DFT results

substitutional Se on Si site 13 (6 Ti and 1 Si neighbors) in the film of the amorphous Ti0.50Si0.50/Si contact (sample 8) by HSE06 + spin-orbit coupling => impurity segregation energy from the bulk -2.10 eV, electron barrier height shift 0.039 eV
Si hopping along Si¹⁺-O-Si⁴⁺ at a Si(110)/SiO2 interface, model A (across 8: Si-O-Si 135°) at -0.1% strain by HSE06 => E_f (relative to the atom in c-Si) 2.75 eV, reaction energy ΔE for the diffusion step 1.34 eV, Em 1.94 eV
Si hopping along Si⁰-Ge(for Si¹⁺)-O at a Si(110)/SiO2 interface, model B (entry 28: Si-Si 2.34 Å, Si-O-Si 133°) by HSE06 => Em 0.87 eV
substitutional P on Si site 1 (2 Ge and 2 Si neighbors) in layer 4 of the a-Ti0.62(Si,Ge)0.38/Si0.5Ge0.5 interface (sample 2) by HSE06 + spin-orbit coupling => impurity segregation energy from the bulk -0.71 eV, electron barrier height shift -0.774 eV
a (10-11) grain boundary in Ru with S for its roomy atom by LDA (VASP, on a learned potential's structure, mesh ang: 32) => segregation energy per defect -0.46 eV, grain boundary formation energy 0.0800 J m⁻²
As dopant occupying void site 3, surrounded by 4 Ti and 4 Si atoms, in the film of amorphous-Ti0.50Si0.50-on-Si contact sample 17 by r2SCAN (VASP, relaxed) => impurity segregation energy from the bulk -0.29 eV, electron barrier height shift 0.004 eV, volume change on adding the dopant 15.5 Å3
Ru(10-12) GB with O_i at site 1 and O_i at site 2 by r2SCAN (VASP, on a learned potential's structure, cutoff ev: 450, mesh ang: 32, semicore: True) => segregation energy per defect -1.67 eV, grain boundary formation energy -2.10 J m⁻²
gallium migrating along the O-Ge-O linkage with germanium in place of Si(IV) in glassy SiO2 (model A, total charge +1, around site 76, Si-O-Si angles of 137° and 158°) by HSE06 => ΔEf referenced to the atom in the Si crystal and the host at the same charge q -2.47 eV
a-Ti0.50Si0.50/Si interface model 1 with Al_Si in plane 3 (site 2, 4 Si in the first shell) by r²SCAN => volume change on adding the dopant 0.986 Å3, E_res after dopant removal 0.00023 eV, absolute residual ΔV after dopant removal 0.017 Å3
+3%-strained Re/Os/Pd(111) surface (one Re layer) with adsorbed oxygen by the mean of r2SCAN and BEEF-vdW => energy of adsorption of oxygen at 1/4 ML surface coverage -3.74 eV, change in surface work function upon adsorption of 1/4 ML -0.06 eV, energy change ΔE for reversing the order of the top two layers beneath an oxygen adlayer 0.30 eV per atom
S hop across Si-O-Si unit no. 28 (140°), along Si(IV)-O-Si(IV), in SiO2 glass (model A) by PET-MAD (a learned potential) => Em 0.69 eV
a-SiO2 model A at -10.0% applied strain with Ge migrating along O-Si(IV)-O around site 9 (Si-O-Si = 123° and 127°) by HSE06 => E_f (relative to the atom in c-Si) 4.55 eV